DFT results

Calculations on Ca3F7 (C2/m) with HSE06 yield a theoretical band gap of 3.15 eV.
Calculations on Y5RhIn2 (Pbam) with r2SCAN yield a hyperbolic bandwidth of 0.00 eV and an average interband ε₂ between 800 and 2500 nm of 35.
Calculations on AuIrF6 (P-1) with r2SCAN yield an effective mass of electrons at an angle of 8° to [101] of 2.2 m0, an effective mass of electrons at an angle of 15° to [10−1] of 5.1 m0 and a conduction-band effective mass 11° off the ac-plane normal of 17 m0.
Calculations on V4Co2Si5 (Ibam) with r2SCAN yield a volume of 12.1 Å3/atom.
With r2SCAN, we obtain for Ba6Ge2F (P21/c) a formation enthalpy of -1.04 eV/atom.
With r2SCAN, we obtain for Fe3Pt6Cu (P21/m) a density of states at the Fermi energy including spin-orbit interaction of 0.62 per eV per atom and an E_coh (SOC) of 5.12 eV/atom.
Calculations on C14H20CoSi2 (P21) with r²SCAN+rVV10 shifted to the HSE06 gap yield an index of refraction for b-polarized light (589 nm) of 1.78, an index of refraction at 589 nm for light polarized 10° from the c-axis of 1.78 and a refractive index at 589 nm for light polarized almost perpendicular to the bc plane of 1.79.
Calculations on Pd2Au8In (C2/m) with r2SCAN yield a ħω_p of 6.99 eV, a r.m.s. Fermi speed of 9.89 ×10⁵ m/s, an interconnect figure of merit ρλ of 10.3 ×10⁻¹⁶ Ω m², a lowest Drude plasma frequency of 6.73 eV, a maximum Drude plasma frequency of 7.16 eV and a resistivity scaling figure of merit ρλ for the best axis of 9.76 ×10⁻¹⁶ Ω m².